First-principles data

Compound	Case	Theory	Remark	Quadrupole coupling C_Q of ⁶⁷Zn [MHz]
underdense amorphous InGaZnO₄ of density 4.75 g/cm³	Zn atom (bonded to 3 O at 1.83 to 2.01 Å), defect-free, quenched sample 2	HSE06 on r2SCAN geometries	such values missed their lab check; a learned potential made the glass	51.8